Cs3TeO3F3 (R3)
functional: r2SCAN shifted to the HSE06 gap
refractive index at 589 nm (across c): 1.64
refractive index at 589 nm (along c): 1.63

MnUF6·3H2O (C2/c)
functional: r2SCAN+U shifted to the HSE06 gap
refractive index at 589 nm (along b): 1.54
refractive index at 589 nm (at 23° from c): 1.54
refractive index at 589 nm (at 26° from a): 1.58

K2In2Sb2O (C2/m)
functional: r2SCAN+rVV10 shifted to the HSE06 gap
refractive index at 589 nm (at 18° from a): 3.00
refractive index at 589 nm (at 13° from c): 3.70
refractive index at 589 nm (along b): 4.39

KCo2PdBr8 (P-1)
functional: r2SCAN+U+rVV10 shifted to the HSE06 gap
refractive index at 589 nm (nearly perpendicular to the ab plane): 2.27
refractive index at 589 nm (nearly perpendicular to the bc plane): 2.36
refractive index at 589 nm (at 10° from b): 2.65

BaHfN2 (P4/nmm)
functional: r2SCAN shifted to the HSE06 gap
refractive index at 589 nm (across c): 2.67
refractive index at 589 nm (along c): 2.74

ordered Ba0.5Ca0.5Al2O4 (P-31m)
functional: r2SCAN shifted to the HSE06 gap
refractive index at 589 nm (across c): 1.72
refractive index at 589 nm (along c): 1.71

Cr3Ti3Nb2O16 (P1)
functional: r2SCAN+U shifted to the HSE06 gap
refractive index at 589 nm (at 10° from c): 2.29
refractive index at 589 nm (at 42° from a): 2.45
refractive index at 589 nm (at 11° from b): 2.78

Rb3Y3PuO8 (R-3m)
functional: r2SCAN shifted to the HSE06 gap
refractive index at 589 nm (across c): 1.82
refractive index at 589 nm (along c): 1.71

Rb2Gd2TeS3 (P3m1)
functional: r2SCAN+rVV10 shifted to the HSE06 gap
refractive index at 589 nm (across c): 2.64
refractive index at 589 nm (along c): 2.37

C13H13F3O2 (P-1)
functional: r2SCAN+rVV10 shifted to the HSE06 gap
refractive index at 589 nm (at 31° from c): 1.55
refractive index at 589 nm (at 30° from a): 1.71
refractive index at 589 nm (nearly perpendicular to the ac plane): 1.77

dipotassium tellurate (K2TeO4) (Fddd)
functional: r2SCAN shifted to the HSE06 gap
refractive index at 589 nm (along a): 1.63
refractive index at 589 nm (along b): 1.65
refractive index at 589 nm (along c): 1.62

Cs2In2(Te4O10)(TeO3)2 (P-1)
functional: r2SCAN shifted to the HSE06 gap
refractive index at 589 nm (at 35° from b): 1.86
refractive index at 589 nm (at 33° from a): 1.98
refractive index at 589 nm (at 36° from c): 2.01

Ca3CrN4 (Pbca)
functional: r2SCAN shifted to the HSE06 gap
refractive index at 589 nm (along a): 2.63
refractive index at 589 nm (along b): 2.67
refractive index at 589 nm (along c): 2.71

AuGeTeO6 (C2/c)
functional: r2SCAN shifted to the HSE06 gap
refractive index at 589 nm (along b): 2.26
refractive index at 589 nm (at 42° from c): 2.31
refractive index at 589 nm (at 45° from a): 3.98

Ce2MnO2S2 (C2/m)
functional: r2SCAN shifted to the HSE06 gap
refractive index at 589 nm (at 18° from a): 2.33
refractive index at 589 nm (at 29° from c): 2.35
refractive index at 589 nm (at 29° from b): 2.36

Rh3SBr7 (P3m1)
functional: r2SCAN+rVV10 shifted to the HSE06 gap
refractive index at 589 nm (across c): 3.26
refractive index at 589 nm (along c): 2.94

CaAg2O4 (I41/a)
functional: r2SCAN shifted to the HSE06 gap
refractive index at 589 nm (across c): 2.69
refractive index at 589 nm (along c): 3.10

Na4DyPu3S8 (R-3m)
functional: r2SCAN shifted to the HSE06 gap
refractive index at 589 nm (across c): 2.60
refractive index at 589 nm (along c): 2.18

LiMnAlH6 (P21/c)
functional: r2SCAN shifted to the HSE06 gap
refractive index at 589 nm (along c): 2.00
refractive index at 589 nm (along a): 2.37
refractive index at 589 nm (along b): 2.42

ordered Rb0.5Na0.5I (R-3m)
functional: r2SCAN+rVV10 shifted to the HSE06 gap
refractive index at 589 nm (across c): 1.81
refractive index at 589 nm (along c): 1.82

RbLiPdF6 (P312)
functional: r2SCAN shifted to the HSE06 gap
refractive index at 589 nm (across c): 1.59
refractive index at 589 nm (along c): 1.57

Rb2Na3CuAs2 (P63/mmc)
functional: r2SCAN+rVV10 shifted to the HSE06 gap
refractive index at 589 nm (across c): 2.68
refractive index at 589 nm (along c): 4.24

Na2In2SnSe6 (C2/m)
functional: r2SCAN+rVV10 shifted to the HSE06 gap
refractive index at 589 nm (perpendicular to the ab plane): 2.70
refractive index at 589 nm (along b): 3.06
refractive index at 589 nm (along a): 3.08

K2PuSnBr8 (P2/m)
functional: r2SCAN+rVV10 shifted to the HSE06 gap
refractive index at 589 nm (at 23° from a): 1.96
refractive index at 589 nm (along b): 2.01
refractive index at 589 nm (at 24° from c): 2.07